[PBEsol on HSE06 geometries] alpha-quartz silica, C-C pair (C_O–C_O), charge +1, spin 1/2, about C1 symmetry, nucleus: Si with 3 O at 1.60 to 1.61 Å and 1 C at 1.87 Å, 1.87 Å from the atom with the most spin (remark: this charge is never the stable one): Voronoi atomic spin population ρ = 0.029 electrons
[optB88-vdW//rev-vdW-DF2] the reaction Ir(CH2CHCHCH2)Cp(g) + 7/2 H2(g) → Ir(s) + 9/2 C2H4(g) (remark: this method missed its lab check, putting depositions too far uphill): electronic reaction energy ΔEr = -0.98 eV, thermodynamic driving force as ΔG of reaction at 200 °C, each gas at 1 bar = -1.22 eV, thermodynamic driving force as ΔG of reaction at 300 °C, each gas at 1 bar = -1.36 eV, thermodynamic driving force as ΔG of reaction at 400 °C, each gas at 1 bar = -1.49 eV
[harmonic transition-state theory on RPBE//rev-vdW-DF2] surface dissociation step Al(CH2CHCH2)I* + * → Al(CH2CHCH2)* + I* on Al/Ir-terminated IrAl(110) (remark: DFT didn't follow the whole path): log10 of the forward rate coefficient in s⁻¹ at 200 °C = 8.6, log10 of the forward rate coefficient in s⁻¹ at 300 °C = 9.5, log10 of the forward rate coefficient in s⁻¹ at 400 °C = 10.2, log10 of the site-normalized backward rate constant in s⁻¹ at unit coverages, 300 °C = 11.4
[harmonic transition-state theory on r2SCAN+rVV10//rev-vdW-DF2] the reaction Me-amd* → CH3CNCH3* + CH3N* on Si-terminated IrSi(011) (axes b < a < c), Me-amd: N,N'-dimethylacetamidinate (remark: the same calculation in rev-vdW-DF2 missed its lab check on barriers): log10 of the forward rate coefficient in s⁻¹ at 200 °C = 5.0, log10 of the forward rate coefficient in s⁻¹ at 300 °C = 6.4, log10 of the forward rate coefficient in s⁻¹ at 400 °C = 7.3, log10 of the site-normalized backward rate constant in s⁻¹ at unit coverages, 300 °C = 9.7
[ωB97M-V/C-PCM//B3LYP-D4] Si–O scission by OH⁻(aq) at the SiF2-O linkage of the ring cluster SiF2O(SiH2O)2 representing strained SiO2, associative attack at 1 molar etchant, with 3 more water molecules included explicitly (remark: this method missed its lab check; the change with temperature is unreliable): log10 of the per-bond transition state theory rate in s⁻¹ at 80 °C in 1 M etchant = 7.0
[DFT-r2SCAN] InP (indium phosphide) (space group P63mc, no. 186), extrinsic stacking fault (ESF) on (0001) (remark: not checked against measurements): planar fault energy = -32.0 mJ/m², unrelaxed fault energy = -31.4 mJ/m²
[RPBE] bcc Ta(110) / C11b MoSi2(110) junction, from bottom to top, interface supercell of 7:3 surface cells, strain no more than 1.6%, close-packed rows 6° off those of the crystal before (remark: the same calculation in r2SCAN missed its lab check; an idealized interface): Wa for MoSi2 over Ta = 3.84 J/m²
[HSE06-D3//r2SCAN+rVV10] Sn(acac)2 precursor on hydroxylated α-Al2O3(0001) (bridging OH density 15.3 per nm²), not dissociated, surface concentration 0.73E14 cm-2 (remark: not checked against measurements): adsorption energy E_ads (negative = exothermic) = -1.59 eV
[DFT-r2SCAN] regular C-C bond with added 2 F near the interface of SiO2 on the polar faces of 4H-SiC (model 4), distance from interface 1 1.1 Å, within 4H-SiC, (0001) Si-face in contact with SiO2 (remark: one site in one model; the defect moves or rebonds away from this site; the passivant doesn't stay bonded at the defect; not checked against measurements): passivation energy gain relative to 2 free F atoms (positive = bound), for charge +1 both with and without the added atoms = 6.41 eV
[DFT-r2SCAN] amorphous InGaZnO4 (cooled at 3 K/ps), Ga atom (bonded to 4 O; 3.22 Å from the defect) at an O vacancy (charge 0; the missing O was bonded to 2 Ga and 1 Zn; nearest metals Zn at 1.4 Å, Ga at 1.6 Å, Ga at 2.6 Å, Ga at 3.2 Å and Zn at 3.5 Å) (remark: not checked against measurements; a learned potential made the glass; with the core hole its sign may differ): initial-state Ga 1s core-level shift (CLS) from the mean Ga binding energy in the defect-free film = -0.01 eV, defect-induced initial-state shift in the Ga 1s binding energy of the same atom = -0.01 eV
[PBEsol on r2SCAN geometries] NiAl (nickel monoaluminide) (space group Pm-3m, no. 221), Cu dopant on a Ni site (Cu_Ni), Δμi ≤ 0 and vacancy E_f ≥ 0 as the only bounds on the rich limits, no limits from other compounds (remark: not checked against measurements): defect formation energy of dissolved Cu, Ni-rich chemical potentials, bulk Cu reference = 0.79 eV, defect formation energy of dissolved Cu, Al-rich chemical potentials, bulk Cu reference = -0.33 eV
[rev-vdW-DF2] surface decomposition of SiHI3* to SiI3* + H* on the Si termination of tetragonal-phase WSi2(112) (remark: further bonds break past the saddle): breaking Si-H bond distance at the TS = 1.62 Å, ν_imag of the transition state (magnitude, slab frozen) = 207 cm-1, q_Bader(ads) at the TS = -0.19 e, ZPVE correction to the forward barrier height = -0.10 eV
[PBEsol at r2SCAN's lattice] m-hafnium oxide, H-Sr pair (H_i–Sr_Hf), charge -1, C1 symmetry, local vibrational mode: the highest of 2, mainly a stretch of O-H: harmonic frequency = 3388 cm-1
[scalar-relativistic CCSD(T)] Se–Sb pair (neutral atoms, isolated), lowest electronic state found, relative to the separated-atom limit (remark: not checked against measurements; less sure, as one determinant describes the pair poorly): E_int at R = 0.4 Å = 4952.5 eV
[transition-state theory on r2SCAN+rVV10] one He atom on free-standing graphene with a divacancy (remark: not checked against measurements; rough, by a factor of ten or more; no tunnelling): log10 of the number of permeation-barrier crossings per pore per second from feed gas at 1 bar and 25 °C = -45.4, log10 of the permeation rate prefactor (s⁻¹ per pore, from the gas phase at 1 bar, 25 °C) = 5.3, log10 of the number of permeation-barrier crossings per pore per second from feed gas at 1 bar and 400 °C = -16.4, log10 of the permeation rate prefactor (s⁻¹ per pore, from the gas phase at 1 bar, 400 °C) = 6.1
[DFT-r2SCAN] amorphous multicomponent oxide with In, Ga and Zn cations in a mole ratio of 3:1:1, O atom (bonded to 1 In and 2 Ga; 1.65 Å from the defect) at an O vacancy holding two H (charge +2; as one H on metal and a hydroxyl; the missing O was bonded to 3 In and 1 Ga; nearest metals Ga at 1.7 Å, In at 2.3 Å, In at 2.6 Å, In at 2.9 Å and In at 3.3 Å) (remark: not checked against measurements; a learned potential made the glass; without the cell's charged background, about 0.2 eV higher per unit of positive charge; with the core hole its sign may differ): initial-state O 1s core-level shift (CLS) from the mean O binding energy in the defect-free film = 0.40 eV, defect-induced initial-state shift in the O 1s binding energy of the same atom = 0.18 eV
[RPBE//rev-vdW-DF2] MoO2Cl2 (molybdenum dichloride dioxide) (space group Cc, no. 9) (remark: has imaginary modes; on a k-mesh that can miss the band edges): calculated energy band gap = 2.0 eV
[ωB97M-V//ωB97X-D3(BJ)] gas-phase dissociative ionization e⁻ + ZnMeI → ZnI⁺ + CH3 + 2 e⁻ (remark: not checked against measurements): 0 K thermochemical threshold energy = 11.37 eV
[optB88-vdW//rev-vdW-DF2] the reaction RuCp2* → Ru(cyclo[CCHCHCHCH])(Cp)* + H* on Ru(0001) precovered with 10.1 H per nm², 1.59 nm² cell (remark: the same calculation in rev-vdW-DF2 missed its lab check on clean surfaces' barriers; the search may have missed a lower arrangement of the layer; any barrier to entering the layer is left out): ETS − E(gas-phase reactant) = -0.68 eV
[LAK ΔSCF on r2SCAN geometries] amorphous In-Ga-O with In:Ga = 1:1, O atom (of a hydroxyl; neighbours Ga at 1.95 Å (which has 5 O), In at 2.09 Å (6 O), In at 2.49 Å (6 O); H at 0.971 Å; 0.97 Å from the defect) at interstitial H (charge +1; as a hydroxyl; nearest metals Ga at 2.5 Å, Ga at 2.6 Å, In at 2.7 Å, In at 3.0 Å and In at 3.0 Å) (remark: a learned potential made the glass; without the cell's charged background, about 0.2 eV higher per unit of positive charge): XPS chemical shift ΔEb of the O 1s level relative to its mean in the defect-free film = 1.85 eV
[DFT-HSE06] a Si dangling bond (backed by two Si and one O) with added H near the interface of SiO2 on Si(001), 1.3 Å into the Si from interface 1 (remark: one site in one model; a lower structure may be missing; this method missed its lab check): hydrogen binding energy at εF = ε_VBM(Si), taking interstitial H at a depth of 7.1 Å in Si as the reference (positive when binding is favourable) = 1.94 eV, H binding energy referenced to an interstitial site 7.1 Å inside the Si (Fermi level at the center of the Si bandgap, positive if favorable) = 2.79 eV, energy released on capture of an interstitial H atom from 7.1 Å inside the Si (EC − EF = 0 in Si) = 2.69 eV
[PW6B95-D3(BJ)//ωB97X-D3(BJ)] gas-phase reaction Hf(CH3O)(MeCp)2(CH3) + HOSiH2OSiH2OH → Hf(OSiH2OSiH2OH)(CH3O)(MeCp)2 + CH4, second reactant: a molecular model of a pair of neighbouring silanols; surface modeled: silica (remark: not checked against measurements; a proton relay through the neighboring OH wasn't searched, and can be far lower): enthalpy of the singlet transition state relative to the separated reactants at 298 K = -1.4 kJ mol⁻¹
[DFT-HSE06] Si(110)/SiO2/HfO2 stack, O atom (bonded to 3 Hf at 2.08 to 2.21 Å; 0.8 Å into the amorphous HfO2 from the SiO2/HfO2 interface nearest the channel's lower face) in a stack (remark: one small model of the interface): oxygen partial atomic charge (IAO scheme, ground state) = -0.82 e
[scalar-relativistic r2SCAN] an isolated pair of neutral S and Se atoms, lowest electronic state found, spin-unrestricted: total spin squared ⟨S²⟩ at an interatomic distance of 0.5 Å = 6.01, total spin squared ⟨S²⟩ at an interatomic distance of 0.6 Å = 2.01, total spin squared ⟨S²⟩ at an interatomic distance of 0.7 Å = 2.01, total spin squared ⟨S²⟩ at an interatomic distance of 0.8 Å = 2.01, total spin squared ⟨S²⟩ at an interatomic distance of 0.9 Å = 2.01, total spin squared ⟨S²⟩ at an interatomic distance of 1 Å = 2.01
[DD-PBE0 on HSE06 geometries] baddeleyite (zirconia), O self-interstitial (O_i), charge -1, spin 1/2, about C1 symmetry, nucleus: O with 3 Zr at 2.06 to 2.12 Å, 4.46 Å from the atom with the most spin (remark: this charge is never the stable one): ¹⁷O isotropic hyperfine coupling constant = -5.06 MHz, ¹⁷O dipolar hyperfine coupling T (A∥ = a_iso + 2T) = -3.14 MHz, ¹⁷O quadrupole coupling constant = -0.76 MHz, Voronoi atomic spin population ρ = 0.018 electrons
[ωB97X-D3(BJ)] gaseous GaF⁺, doublet, cation of: gallium monofluoride: energy of zero-point vibrations = 0.045 eV, harmonic frequency = 730 cm-1
[DD-RSH-CAM] Si2ON2 (space group Cmc21), Cr on Si's site: shortest Cr–O bond length, q = -1 = 1.83 Å, Cr off-site displacement, q = -1 = 0.20 Å, shortest Cr–O bond length, q = -2 = 1.90 Å, Cr off-site displacement, q = -2 = 0.31 Å, shortest Cr–O bond length, q = -4 = 2.02 Å, Cr off-site displacement, q = -4 = 0.60 Å
[ωB97M-V//ωB97X-D3(BJ)] gas-phase dissociation B(OEt)2⁺ → B(OEt) + OEt⁺ (rearranged) (remark: not checked against measurements): dissociation energy D_0 = 4.12 eV
[transition-state theory on rev-vdW-DF2//r2SCAN+rVV10] Pt(111) (clean surface), MoCl5 adsorbed on a full inhibitor layer of (dimethylamino)trimethylsilane (bound by SiMe3(NMe2) → SiC5H14N* + ½ H2; 1.8 per nm²), less one molecule per cell,, 1.67 nm² surface unit cell (remark: not checked against measurements; its electronic state is in doubt; with estimated vibrations): Arrhenius desorption activation energy of the intact molecule at 400 °C = 2.93 eV, log10 of the first-order rate constant for molecular desorption in s⁻¹ at 250 °C = -10.1, log10 of the first-order rate constant for molecular desorption in s⁻¹ at 400 °C = -3.8, log10 of the first-order rate constant for molecular desorption in s⁻¹ at 550 °C = 0.2
[PBEsol on rescaled r2SCAN geometries] Al3Sc (scandium trialuminide) (space group Pm-3m, no. 221), V_Al–Ar complex, Ar coordinated by 4 Sc and 8 Al (remark: not checked against measurements; the small cell strains the interstitial, raising its energy): vacancy trapping energy of interstitial argon neglecting zero-point energy (positive when trapping is favorable) = 3.99 eV, Eb(Ar–vacancy) for interstitial Ar (positive = bound, incl. r²SCAN ZPE) = 3.99 eV
[PBE0-D3(BJ) on r2SCAN+rVV10 geometries] fluorosilicate glass (SiOF) with 7% F (modelled as Si36F8O68), one Xe atom, at one cell's bottleneck, in a ring of 11 Si and 11 O atoms, centred 1.55 Å from the nearest atom of the undisturbed glass, closest contact Xe to F 2.80 Å (remark: not checked against measurements; the glass is a bond-switching model): gas permeation barrier, taken as the maximum insertion energy along the easiest path through the glass with respect to the free gas = 2.11 eV, activation energy for diffusion, from the most stable site to the top of the easiest path through the glass = 2.39 eV
[r2SCAN+rVV10] Si0.5Ge0.5(100)(2×1) with two H per dimer (one on each atom), etch step (*GeH)(*Si)2SiF + HF(g) + H2O(g) → (*Si)2SiF2 + *GeH2 + H2O(g) (HF breaking the Si-Ge dimer bond, with H2O as the proton's relay), reactant geometry at Si: r(Si–F) = 1.62, r(Si–Si) = 2.35 and 2.36, r(Si–Ge) = 2.46 Å, scissile bond 2.46 Å, A_cell = 1.22 nm² (remark: not checked against measurements; one random arrangement of the alloy): co-adsorption energy of the two reactant molecules (negative if bound) = -0.87 eV, ΣE(isolated products) − ΣE(isolated reactants) = -1.51 eV, energy of the adsorbed products relative to the separated reactants = -1.73 eV, desorption energy of the gas-phase product = 0.22 eV